DFT results

| compound | symmetry | functional | result |
|---|---|---|---|
| hexagonal SrLa<sub>2</sub>Rh | P6<sub>3</sub>/mmc | DFT (r2SCAN) | permittivity at 633 nm (ε1) -2.5; permittivity at 633 nm (ε2) 11 |
| tetragonal CaIrIn<sub>6</sub> | P4/mmm | DFT (r2SCAN) | interband ε2 (0.5 eV) 60; interband ε2 (0.75 eV) 35; interband ε2 (1 eV) 32; interband ε2 (1.25 eV) 24; interband ε2 (1.5 eV) 15; interband ε2 (2 eV) 25 |
| tetragonal Mg<sub>5</sub>Zn<sub>4</sub>Al<sub>4</sub> | I4/m | DFT (r2SCAN) | states at the Fermi level 0.35 per eV per atom |
| K2TlAs | P21/m | r²SCAN+rVV10 | elastic constant (C11) 31.5 GPa; elastic constant (C12) 10.9 GPa; elastic constant (C13) 10.9 GPa; elastic constant (C22) 45.3 GPa; elastic constant (C23) 14.3 GPa; elastic constant (C33) 22.6 GPa |